Computed values

monoclinic Ag2CrO5 (C2/m) was studied in DFT-r2SCAN, where its crystal density equals 4.62 g/cm^3, its energy above the lowest-energy combination of other phases equals 84 meV per atom, its cohesive energy E_c equals 3.87 eV atom⁻¹ and its total density of states (TDOS) at E_F equals 0.19 per eV per atom. Within rev-vdW-DF2, Ge2SeS (P21/m) is found to have an atomic volume of 22.3 Å3/atom. Within B3LYP-D3(BJ), Ge(OMe)(N1CCC1)3, 100 °C is found to have a reaction energy on oxide of -0.51 eV. BeCo2O4 (P-3m1) was studied in DFT-r2SCAN, where its theoretical VBM–CBM gap equals 1.27 eV. a trigonal Ta6C2N(0001) slab (P-31m) was studied in DFT-r2SCAN, where its workfunction equals 4.80 eV. Within DFT-r2SCAN, Na8HgCd3Cl16 (Pm) is found to have an atomic volume of 24.2 Å3/atom. Within DFT-r2SCAN, monoclinic Ba2Pt2SiAs (P21) is found to have an E_form of -1.14 eV atom⁻¹. CoSi2-contacted silicon with the Cu-first B-type interface at a doping level of 3×10²⁰/cm³ was studied in our DFT code (r²SCAN), where its Fermi level depth in the slab's bands equals 0.00 eV, its log₁₀ of the contact resistivity for n-type doping equals -9.06 Ω cm² and its log₁₀ ρ_c,p equals -8.67 Ω cm². trigonal Na2BaMg(PO4)2 (P-3) was studied in DFT-r2SCAN, where its magnetic moment equals 0.00 μ_B/atom. Within HSE06 with PBEsol spin-orbit and vibrational shifts, CuScO2 grown at 1100 °C (anion share 0.7, Cu share 0.5) with Mg at a doping level of 10^20.2 cm⁻³ is found to have a thermal ionisation energy of the acceptor of 0.256 eV. monoclinic CsLiWO4 (Cc) was studied in GW (G₀W₀@r²SCAN), where its theoretical VBM–CBM gap equals 7.38 eV. Within DFT-r2SCAN, orthorhombic AcAl11SiO17N2 (Cmc21) is found to have a crystal density of 4.75 g/cm^3, an energy above the lowest-energy combination of other phases of 21 meV per atom and a cohesive energy E_c of 6.41 eV atom⁻¹. Within r²SCAN+rVV10, a hexagonal PdWS2(10-10) slab (P63mc) is found to have a surface energy σ of 1.53 J/m^2. hexagonal SrZnOS (P63mc) was studied in r²SCAN with spin-orbit coupling, where its r²SCAN conduction-band-edge Rashba constant equals 0.02 eV Å and its ΔE_valley (VBM, r2SCAN) equals 0.000 meV. a 10-µm-thick 4H-GaN layer with a doping concentration of 7 × 10¹⁵ cm⁻³ was studied in DFT-PBEsol, where its energy above the parent binary compounds equals 3.4 meV per atom. cubic LiAc2Ru (Fm-3m) was studied in DFT-r2SCAN, where its crystal density equals 8.61 g/cm^3, its energy above the lowest-energy combination of other phases equals 144 meV per atom, its cohesive energy E_c equals 3.74 eV atom⁻¹ and its total density of states (TDOS) at E_F equals 0.67 per eV per atom. lithium-doped ZnTe (10^16.3 cm⁻³) codoped with sulfur (10^20.7 cm⁻³) and grown at T = 770 °C with anion share 1 was studied in VASP (PBEsol) (remark: in holes, at the solubility limit), where its doping limit in cm⁻³ (log10) equals 20.22. tetragonal Zr2Rh2Pb (P4/mbm) was studied in DFT-r2SCAN, where its E_form equals -0.70 eV atom⁻¹. Ag(100)|MgO|NiO|MgO at −0.3% strain was studied in PBE+U, where its WF equals 3.06 eV, its E_ordering equals 77.1 meV, its film stress × thickness equals -2.91 N/m and its separation work equals 0.349 J/m^2. a trigonal CsLa2H2S2(0001) slab (P-3m1) was studied in DFT-r2SCAN, where its surface energy σ equals 0.41 J/m^2. Within DFT-r2SCAN, a rhombohedral Y2Rh3Ge(01-12) slab (R-3m) is found to have a surface energy σ of 1.56 J/m^2. a rhombohedral YAlO3(02-21) slab (R-3c) was studied in DFT-r2SCAN, where its surface energy σ equals 1.83 J/m^2. Within r²SCAN+rVV10, the (001) surface of Zr3N3Br2Cl (C2/m) is found to have an ionization energy of 6.61 eV. Measurements on CuAlS2 (I-42d) find a density of 3.47 g/cm³ (chalcopyrite). Within r²SCAN+rVV10, chalcopyrite CuAlS2 (I-42d) is found to have a crystal density of 3.53 g/cm^3, an energy above the lowest-energy combination of other phases of -53 meV per atom and a cohesive energy E_c of 4.48 eV atom⁻¹. Within our DFT code (LDA), arsenic on the Ge(111) surface strained by +2.5% (remark: counted from the hydrogen-terminated face) is found to have a surface stress change Δτ of 1.92 N/m. Within DFT-r2SCAN, the (11-1) surface of LaThB2C2 (P21/m) is found to have a workfunction of 2.58 eV. a −1% strained surface of F–Si–O–Si(CH2)(O)–NH2 dimers was studied in DFT-PBE, where its destabilization energy from strain and crowding equals 1.30 eV per dimer and its IP equals 4.18 eV. The (11-1) surface of IrB2 (C2/m) was studied in r²SCAN+rVV10, where its workfunction equals 5.02 eV. Within PBEsol against the same mixture, Lu4Pd3 (I4/mmm) (compare: mixture) is found to have a PBEsol decomposition energy ΔE_decomp (compound minus competing-phase mixture) of 41 meV per atom. Within DFT-r2SCAN, a chalcopyrite-type LiPN2(101) slab (remark: may be polar) is found to have a surface energy σ of 2.41 J/m^2. trigonal CaZrF6 (P-31c) was studied in r²SCAN+rVV10, where its crystal density equals 3.26 g/cm^3, its energy above the lowest-energy combination of other phases equals 73 meV per atom and its cohesive energy E_c equals 5.81 eV atom⁻¹. Ge-doped Si(001) with +1% applied strain in Te ambient (Δμ_Te = −0.3 eV) was studied in DFT-r2SCAN, where its surface free energy equals 0.362 J/m^2, its distance from a phase boundary equals 1 eV and its segregation energy E_seg equals -0.00351 eV.